[r2SCAN+rVV10] In(101) deposited on TaN-terminated Ta₂N(1̄21̄1) (ε-Fe2N type): work of separation W_sep = 2.32 J/m², min(W_sep, 2γ_metal) = 1.03 J/m², wetting angle θ = 0 °, interfacial spacing d = 2.29 Å
[r2SCAN+rVV10] Ru(0001) deposited on ZrO₂(111) (baddeleyite structure) (remark: this method failed a lab check: a work of adhesion's change between two substrates): work of separation W_sep = 1.50 J/m², min(W_sep, 2γ_metal) = 1.50 J/m², wetting angle θ = 123 °
[r2SCAN+rVV10] cubic YIr₂(110)/cubic GaP(110) interface (remark: this method failed a lab check: work of separation): work of separation W_sep = 2.92 J/m²
[r2SCAN+rVV10] P63/mmc Ru(0001) on P63/mcm Ti5Si3(0001): work of separation W_sep = 5.26 J/m², shortest interatomic distance across the interface = 2.41 Å, contact potential difference Φ(Ru) − Φ(Ti₅Si₃) = 0.55 eV